Calculated properties

OH-terminated α-cristobalite SiO2(101) with 4.9 single Si-OH groups per nm², band of the skeletal bend at C bonded to O and Ru (mixed with the skeletal bend at Ru bonded to seven C and O; skeletal bend at CH bonded to two C and Ru; the highest in wavenumber of 3 such; 2 modes per cell) at the reacting site after the step O-H* + RuCpEt(CO)2 → O-Ru(C5H5)(CO)2* + C2H6, 1.6 nm² surface cell by r2SCAN+rVV10 (remark: such values missed their lab check in r2SCAN+rVV10; the product may have lower forms) → intensity-weighted mean harmonic frequency 581 cm⁻¹, harmonic wavenumber with deuterium substituted for hydrogen 561 cm⁻¹
(0001) surface of β-Si3N4 bearing 6.0 NH2 and 6.0 NH per square nanometer, band of the Si-N stretch of NH2 bonded to Si (mixed with the motion of the slab's own bonds; 2 modes per cell) at the reacting site after the step N-H* + RuCp2 → N-Ru(C5H5)* + CpH, 1.5 nm² surface cell by r2SCAN+rVV10 (remark: such values missed their lab check in r2SCAN+rVV10; the product may have lower forms) → intensity-weighted mean harmonic frequency 862 cm⁻¹, harmonic wavenumber with deuterium substituted for hydrogen 815 cm⁻¹
Si(111), with one OH on each top Si atom, band of the rock of CH3 bonded to Si (mixed with the antisymmetric Si-C stretch of CH3 bonded to Si; the 2nd highest in wavenumber of 3 such; 2 modes per cell) at the reacting site after the step O-H* + SiMe3(NMe2) → O-SiMe3* + HNMe2, 1.2 nm² cell by GGA-PBEsol (remark: an idealized termination; the product may have lower forms) → intensity-weighted mean harmonic frequency 737 cm⁻¹
OH-covered monoclinic HfO2(-111) (2.3 terminal OH nm⁻², 2.3 bridging OH nm⁻²), gain peak (mostly the Si-H stretch of SiH bonded to Hf and two O) in the infrared difference spectrum (after less before, reacting groups only, field normal to the surface, 20 cm-1 line width) of the step O-H* + SiH3(NSi2H6) → O-SiH3* + disilazane, 1.3 nm² surface cell by r2SCAN+rVV10 (remark: such values missed their lab check in r2SCAN+rVV10; the product may have lower forms) → ω_harm 2196 cm⁻¹